DFT results

pristine (-111) facet of m-ZrO2, F atom (bonded to 2 Zr of the surface) of reacted XeF2 (split into Xe (on Zr) and 2 × F (on Zr)), surface coverage 0.75 nm⁻² by PBEsol ΔSCF on r2SCAN+rVV10 geometries (remark: not checked against measurements; other products may be lower) → F 1s BE shift (reference: F attached to Xe in XeF2 vapor) -1.57 eV
the reaction CH3CCHCCH3* → CH3CCHCCH2* + H* on Al-terminated θ-CuAl2(001) precovered with 10.9 O per nm², 1.46 nm² cell by RPBE//rev-vdW-DF2 (remark: the layer has a lower arrangement that the search missed; the barrier may be too high, as the path starts above the reactants' lowest state; the surface itself rearranges; the layer rearranges into a higher form than its reference, and a lower one may exist; may include a further rebuilding of the surface) → E_TS(covered) − E_TS(clean), both relative to the gas phase 2.10 eV
decomposition of surface-bound Si2H6 to surface-bound SiH3SiH2 and H on Mo(110) with 10.7 coadsorbed F atoms per nm², supercell area of 1.12 nm² by rev-vdW-DF2 (remark: this method missed its lab check on clean surfaces' barriers; the layer has a lower arrangement that the search missed; any barrier to entering the layer is left out) → apparent activation energy relative to the gas-phase reactant -0.54 eV
R3m InGaZnO4 with 25% of the Zn atoms replaced by Lu (3.1×10²¹ cm⁻³), periodically doped crystal, Ga and Zn segregated by layer, neutral dopants, cell held at the pristine r2SCAN size and shape, no spin-orbit interaction by LAK on r2SCAN geometries (remark: not checked against measurements) → Fermi energy measured from the bottom of the conduction band for rigid filling of the undoped host bands with as many electrons 1.952 eV, DOS at the Fermi level in the rigid-band approximation (undoped host, same electron density) 3.4e+21 per eV per cm³